Simulation summary

DFT-PBEsol run on MnSr₂O₃ (Immm), +0.5% uniaxial strain along [010] finished: net spin moment = 0.53 μB per atom